Ca$_{4}$As$_{2}$O (I$\bar{4}$2d, #122)
functional: r2SCAN+rVV10
theoretical energy band gap: 1.2 eV

ZrCs$_{2}$O$_{3}$ (Cmcm, #63)
functional: HSE06
theoretical energy band gap: 5.4 eV

AlGeTe3 (P-31m)
functional: an optimally tuned hybrid with spin-orbit coupling
theoretical energy band gap: 1.6 eV

ordered BeGeSb$_{0.5}$P$_{1.5}$ (C2, #5)
functional: r2SCAN
theoretical energy band gap: 0.7 eV

ZnNa$_{6}$Br$_{8}$ (Fm$\bar{3}$m, #225)
functional: HSE06
theoretical energy band gap: 4.8 eV

TiS$_{3}$ (P2$_{1}$/m, #11)
functional: HSE06
theoretical energy band gap: 1.1 eV
lab value: band gap 1.3 eV

AlZnAu (Fddd, #70)
functional: r2SCAN
theoretical energy band gap: 0.0 eV

Al$_{2}$InP$_{3}$ (Imm2, #44)
functional: r2SCAN+rVV10
theoretical energy band gap: 1.8 eV